First-principles data

| Compound | Space group | System | Functional | Remark | Result |
|---|---|---|---|---|---|
| ordered Hf0.5Zr0.5O2 | #7 | (N_O + W_Hf) complex, an ordered alloy, in its lowest form at each charge | HSE06 hybrid DFT | not checked against measurements | V_rel (q = 0) 1.8 Å^3 |
| θ-aluminum oxide | #12 | (N_O + Si_Al) complex, in its lowest form at each charge | r2SCAN meta-GGA | the pair may not be bound; not checked against measurements | relaxation volume of the defect with charge +2, electron chemical potential at the VBM 2.5 Å^3; relaxation volume in charge state +2 with the Fermi level at the conduction band minimum 16.9 Å^3; rate of change of the formation energy with equibiaxial tensile strain in (001), charge +2, Fermi level at the top of the valence band -217 meV/%; slope of defect formation energy vs. tensile strain, uniaxial stress along [100], charge +2, Fermi level at the valence band edge -128 meV/% |
| rutile germania | #136 | Cd_Ge, in its lowest form at each charge | r2SCAN meta-GGA | not checked against measurements | V_rel (q = 0) 10.4 Å^3 |
| 4H-silicon carbide | #186 | (S_C + V_C) complex, in its lowest form at each charge | r2SCAN meta-GGA | not checked against measurements | relaxation volume of the defect with charge +1, electron chemical potential at the VBM 7.8 Å^3; relaxation volume in charge state +1 with the Fermi level at the conduction band minimum 8.1 Å^3; rate of change of the formation energy with equibiaxial tensile strain in (001), charge +1, Fermi level at the top of the valence band -78 meV/%; rate of change of the formation energy with uniaxial-stress tensile strain along [100], q = +1, Fermi energy at the valence band edge, lowest value over orientations -147 meV/%; max ∂E_form/∂ε for [100] uniaxial stress, tension positive, maximum taken over orientations, charge state q = +1, εF = VBM 27 meV/% |
| gallium(III) arsenide | - | (Cu_Ga + S_As) complex, in its lowest form at each charge | r2SCAN meta-GGA | - | V_rel (q = 0) -10.0 Å^3; min. slope of formation energy vs. (001) biaxial tensile strain across orientational variants of the defect, charge 0 44 meV/%; biaxial strain coefficient of the defect formation energy ((001) plane, tensile positive), highest value over all orientations, charge state 0 67 meV/%; strain sensitivity of the defect formation energy under [110] uniaxial tensile stress, signed minimum over orientations (q = 0) 13 meV/%; strain derivative of the defect formation energy for uniaxial stress along [110] (tensile strain positive), charge state 0, maximum over defect orientations 53 meV/% |
| alpha-quartz silicon dioxide | #154 | (S_O + O_i) complex, in its lowest form at each charge | r2SCAN meta-GGA | not checked against measurements | V_rel (q = 0) 38.5 Å^3; slope of the defect formation energy versus biaxial strain in the (001) plane (tensile positive) for charge state 0 -137 meV/%; strain sensitivity of the defect formation energy under [100] uniaxial tensile stress, signed minimum over orientations (q = 0) -64 meV/%; strain derivative of the defect formation energy for uniaxial stress along [100] (tensile strain positive), charge state 0, maximum over defect orientations -53 meV/% |
| silicon | - | (S_Si + Se_Si) complex, in its lowest form at each charge | r2SCAN meta-GGA | - | relaxation volume of the defect with charge +1, electron chemical potential at the VBM 5.1 Å^3; relaxation volume in charge state +1 with the Fermi level at the conduction band minimum 2.3 Å^3; rate of change of the formation energy with equibiaxial tensile strain in (001), charge +1, Fermi level at the top of the valence band -39 meV/%; rate of change of the formation energy with uniaxial-stress tensile strain along [110], q = +1, Fermi energy at the valence band edge, lowest value over orientations -60 meV/%; max ∂E_form/∂ε for [110] uniaxial stress, tension positive, maximum taken over orientations, charge state q = +1, εF = VBM 23 meV/% |
| gallium(III) nitride | - | (Cd_Ga + Zn_Ga) complex, in its lowest form at each charge | DD-r²SCAN | not checked against measurements | relaxation volume of the defect with charge -1, electron chemical potential at the VBM 10.2 Å^3; relaxation volume in charge state -1 with the Fermi level at the conduction band minimum 4.2 Å^3; rate of change of the formation energy with equibiaxial tensile strain in (001), charge -1, Fermi level at the top of the valence band -140 meV/%; rate of change of the formation energy with uniaxial-stress tensile strain along [100], q = -1, Fermi energy at the valence band edge, lowest value over orientations -75 meV/%; max ∂E_form/∂ε for [100] uniaxial stress, tension positive, maximum taken over orientations, charge state q = -1, εF = VBM -6 meV/% |
| baddeleyite-type hafnia | - | (Sr_Hf + Ta_Hf) complex, in its lowest form at each charge | r2SCAN meta-GGA | not checked against measurements | relaxation volume of the defect with charge -2, electron chemical potential at the VBM 13.0 Å^3; relaxation volume in charge state -2 with the Fermi level at the conduction band minimum 11.3 Å^3 |
| monoclinic ZrO2 | P21/c | C on O's site next to Nb on Zr's site, in its lowest form at each charge | r2SCAN meta-GGA | not checked against measurements | relaxation volume of the defect with charge -2, electron chemical potential at the VBM 7.1 Å^3; relaxation volume in charge state -2 with the Fermi level at the conduction band minimum 6.9 Å^3 |
| cubic boron arsenide | #216 | Sb_B, in its lowest form at each charge | HSE06 hybrid DFT | not checked against measurements | V_rel (q = 0) 24.6 Å^3; slope of the defect formation energy versus biaxial strain in the (001) plane (tensile positive) for charge state 0 -340 meV/%; strain sensitivity of the defect formation energy under [110] uniaxial tensile stress, signed minimum over orientations (q = 0) -199 meV/%; strain derivative of the defect formation energy for uniaxial stress along [110] (tensile strain positive), charge state 0, maximum over defect orientations -135 meV/% |
| beta-gallium(III) oxide | #12 | (Be_Ga + V_O) complex, in its lowest form at each charge | DD-r²SCAN | not checked against measurements | relaxation volume of the defect with charge +1, electron chemical potential at the VBM -4.7 Å^3; relaxation volume in charge state +1 with the Fermi level at the conduction band minimum 2.5 Å^3; rate of change of the formation energy with equibiaxial tensile strain in (001), charge +1, Fermi level at the top of the valence band 178 meV/%; slope of defect formation energy vs. tensile strain, uniaxial stress along [100], charge +1, Fermi level at the valence band edge 79 meV/% |